According to HSE06 with spin-orbit coupling, orthorhombic gallium aluminum nitride (Ga2AlN3) [Cmc2_1, orthorhombic] has an offset of the smallest direct gap above the band gap from the HSE06 hybrid functional with spin-orbit interaction of 0.00 eV, an overall single-axis fraction of the VBM spin texture (HSE06) of 65 %, a valence-band-edge valley splitting calculated with HSE06 of 0.000 meV, a relative weight of the Rashba component in the HSE06 conduction-band-edge spin texture of 0.00 % and a Rashba contribution to the spin texture at the valence band edge (HSE06) of 96 %.